Computed values

We ran RPBE-D3//r2SCAN+rVV10 on AlMe2(OiPr) adsorbed on fluorinated rutile SnO2(110), with 4.7 terminal F and 4.7 bridging F per nm² (coverage 0.78 per nm², reacted: split into AlC3H7O (on F and O) and C2H6 (unbound), 2 Al-C bonds opened and 1 C-C bond formed) (remark: not checked against measurements; electrons probably enter the slab's conduction band, so it's sensitive to the cell and method; depends on the slab's thickness; counts from the monomer, though the vapour can be largely dimers; other products may be lower) and found that its reactive adsorption energy from the gas (negative if exothermic) is -4.08 eV.

We ran RPBE-D3//r2SCAN+rVV10 on ZnEt2 adsorbed on bare amorphous Al2O3 (coverage 0.90 per nm², reacted: split into ZnC2H5 (on O) and C2H5 (on Al), 1 Zn-C bond opened) (remark: not checked against measurements; one small patch, and a learned potential made the glass; other products may be lower) and found that its reactive adsorption energy from the gas (negative if exothermic) is -1.60 eV.

We ran r²SCAN on Ta substituting for Sc at the Σ3 (112)[1-10] symmetric tilt grain boundary in L12 Al3Sc (one solute atom per 1.64 nm²) (remark: not checked against measurements; the host has moments that may be an artifact; the cut leaves faces that lie above the crystal's plain ones) and found that its Rice-Wang change in the work of separation per solute atom (negative if embrittling) (solute left where the cleavage finds it) is 1.11 eV, its change in the work of separation per area (solute left where the cleavage finds it) is 0.11 J/m² and its free-surface segregation energy from a substitutional site in bulk Al3Sc (negative if bound) (solute left where the cleavage finds it) is 0.42 eV.

We ran harmonic transition-state theory on r2SCAN+rVV10//rev-vdW-DF2 on the dissociation of adsorbed Al(CH₂CHCH₂)Cl₂ into adsorbed AlCl₂ and CH₂CHCH₂ on the Al-terminated NiAl(100) surface (remark: the same calculation in rev-vdW-DF2 missed its lab check on barriers) and found that its log10 of the forward rate constant in s⁻¹ (200 °C) is 10.1, its log10 of the forward rate constant in s⁻¹ (300 °C) is 10.6, its log10 of the forward rate constant in s⁻¹ (400 °C) is 10.9, its log10 of the backward rate constant in s⁻¹ (300 °C, per site at unit coverages) is 8.3 and its log10 of the reaction probability per collision from the gas (300 °C) is 0.0.